DFT-PBEsol gives SrSe<sub>4</sub> in C2/c a density of 5.288 g/cm³, a mean distance to the nearest neighbour of 2.620 Å, a lattice constant a of 5.961 Å, a lattice constant b of 10.97 Å, a lattice constant c of 7.764 Å and a β of the conventional cell of 93.61 °.
DFT (LDA) predicts that PbMn<sub>2</sub>O<sub>6</sub> in P-31m (remark: not the ground state) has a net magnetic moment of 0.64 μB per atom.